* the gas-phase dissociative ionization e⁻ + CuCl(N2) → CuCl + N2⁺ + 2 e⁻: B2GP-PLYP-D3(BJ)//ωB97X-D3(BJ) (remark: not checked against measurements) E_th (thermochemical, 0 K) 16.73 eV
* gas-phase dissociative ionization e⁻ + HfCl4(SMe2) → HfCl4⁺ + Me2S + 2 e⁻: r2SCAN-D4//ωB97X-D3(BJ) (remark: not checked against measurements) E_th (thermochemical, 0 K) 11.96 eV